Calculated properties

With PBEsol ΔSCF on r2SCAN+rVV10 geometries, we obtain for a surface Mo atom (bonded to 2 O and 10 Mo, and to F of the adsorbate; 1.1 Å below the adsorbate-free surface's top heavy atom; one of 2 alike) beside reacted XeF2 (split into Xe (with no bond to the surface) and 2 × F (on Mo)) on Mo(110), with half a layer of O in threefold hollows (2×1) (coverage 0.89 per nm²) (remark: its lab check passed, but had no case like this; other products may be lower) a Mo 3d5/2 core-level binding energy relative to E<sub>F</sub> (calibrated against one experimental peak) of 228.34 eV and a Mo 3d5/2 relative binding energy (substrate line set to zero) of 0.44 eV.